First-principles data

monoclinic Ag1 F5 Mg1 [C2/c] | r²SCAN | weight fraction released as F2 in the first step 2.9 %